DFT results

The reaction O-Ti(OiPr)3* + H2O → O-Ti(OH)(OiPr)2* + iPrOH (co-reactant's ligand exchange; following O-H* + Ti(OiPr)4 → O-Ti(OiPr)3* + iPrOH; the grafted Ti is bonded to one O and two OH of the surface) on hydroxylated α-Al2O3(0001), with 15.3 bridging OH per nm² (1.37 nm² cell) was studied in r2SCAN+rVV10 (remark: charges from the smooth valence density), where its AIM charge of the reacting Ti atom in the transition structure equals 2.31 e and its AIM charge of the reacting H atom in the transition structure equals 0.65 e.